- MgZn6S7 (space group R3m): r²SCAN photon energy at which the absorption coefficient reaches 10 μm⁻¹ 4.114 eV, power reflection coefficient at 589 nm 17.43 %, RI at 589 nm 2.434, optical constant k at λ = 589 nm 0.000, RI at 193 nm 3.121, optical constant k at λ = 193 nm 2.081
- Sc4InC2Pb (space group P-6m2): PET-OMAD-S (machine-learned potential) E_form -0.62 eV per atom
- LaIr2Zn2 (space group I4/mmm), +3.6% shear strain between [100] and [001]: HISS mean density of states in a window of roughly ±0.2 eV centred on EF 0.281 states/eV per atom, strain energy per atom 2.004 meV per atom, σ_shear 0.886 GPa
- trigonal lanthanum titanium oxide LaTiO3 (space group P3m1): PBEsol magnetic moment per atom 0.20 μB/atom [measured: LaTiO3 (phase not stated): saturation moment per atom 0.0014 μB (4.2 K, weak ferromagnet)]
- hexagonal Cu6InSn intermetallic (space group P-6m2), biaxially strained by -1.5% in the (0001) plane: optPBE-vdW mean density of states in a window of roughly ±0.2 eV centred on EF 0.306 states/eV per atom, strain energy per atom 3.568 meV per atom, mean in-plane stress σ∥ (positive = tensile) -2.364 GPa
- Ta8W (space group I4/mmm): r²SCAN atomic volume 17.8 Å3/atom
- rhombohedral copper germanide Cu6Ge (space group R-3m): GFN1-xTB (tight binding) atomic volume 14.6 Å3/atom
- monoclinic ordered Hf0.5Ti0.5SnS4 (space group C2/m): HSE06 a-axis length 12.45 angstrom, b-axis lattice constant 7.323 angstrom, cell parameter along the c axis 7.117 angstrom, calculated density 4.415 g/cm³, mean NN distance 2.486 angstrom, β angle of the conventional unit cell 123.3 deg
- trigonal SiC (space group P-3m1): HSE06 calculated density 3.149 g/cm³, mean NN distance 1.817 angstrom, a-axis length 3.074 angstrom, cell parameter along the c axis 10.34 angstrom, ⟨dNN⟩ (C site, 4-fold coordination) 1.853 angstrom [measured: SiC (2H wurtzite, P63mc): density 3.2 g/cm³ (single crystal, X-ray density, X-ray diffraction)]
- tetragonal ZnZr4In5 intermetallic (space group P4/mmm): r2SCAN+SOC atomic volume 21.4 Å3/atom
- orthorhombic GeSi2O6 (space group C222), biaxially strained by -0.8% in the (001) plane: PET-OMAD-S (machine-learned potential) strain energy per atom 0.638 meV per atom, mean in-plane stress σ∥ (positive = tensile) -0.860 GPa
- CdGe2 (space group R-3m): PBEsol mean density of states in a window of roughly ±0.2 eV centred on EF 0.343 states/eV per atom, Fermi velocity averaged over the Fermi surface 9.764 10⁵ m/s, Hill shear modulus 17.70 GPa, VRH Young's modulus 47.93 GPa, stiffness matrix element C11 86.23 GPa, stiffness matrix element C12 33.02 GPa
- orthorhombic Ti3WAlCo intermetallic (space group Amm2): PET-OMat-S (machine-learned potential) (remark: without LO-TO splitting) highest-frequency Γ mode without LO–TO splitting 346 cm-1
- monoclinic Ca3Zn2CdS3Se3 (space group Cm): HSE06 theoretical bandgap energy 2.54 eV
- rhombohedral rubidium nitride RbN3 (space group R-3m): HSEsol theoretical bandgap energy 5.24 eV
- tetragonal indium bismuth selenide In2BiSe (space group P4/mmm): PBEsol (remark: without LO-TO splitting) highest-frequency Γ mode without LO–TO splitting 148 cm-1
- monoclinic C10H6O6 (space group C2/c), pressurized to 4.5 GPa: optB88-vdW electron band mass 2.18 m_e
- trigonal magnesium mercury fluoride MgHg2F6 (space group P-31m): DD-r2SCANH theoretical minimum direct energy gap 5.929 eV
- Cs2MgSi (space group Cmcm): PET-OMat-S (machine-learned potential) Hill shear modulus 5.56 GPa, VRH Young's modulus 14.11 GPa, Poisson's ratio (Voigt–Reuss–Hill average) 0.268, longitudinal wave speed cL in a polycrystal 2.389 km/s, aggregate shear-wave velocity VS 1.344 km/s, θD^el 127.2 K
- Cu2CdHfSe4 (space group Ama2): SevenNet-0 (machine-learned potential) atomic volume 25.0 Å3/atom
- zinc-blende Si0.5Sn0.5: MACE-MPA-0 (machine-learned potential) E_form 0.14 eV per atom
- monoclinic ordered Mg0.8Zn0.2Se0.2Te0.8 (space group Cm), biaxially strained by +2.25% in the (001) plane: PBEsol hole eff. mass (directional harmonic avg.) 0.394 m_e, strain energy per atom 4.776 meV per atom, mean in-plane stress σ∥ (positive = tensile) 1.103 GPa
- tetragonal Sb2InSn (space group P4/mmm), biaxially strained by -3% in the (001) plane: PBEsol+D3(BJ)-ATM+SOC atomic volume 25.3 Å3/atom
- cubic LuPt2Al intermetallic (space group Fm-3m), in the unit cell of ScPt2Al: PBEsol mean density of states in a window of roughly ±0.2 eV centred on EF 0.403 states/eV per atom, Fermi velocity averaged over the Fermi surface 8.196 10⁵ m/s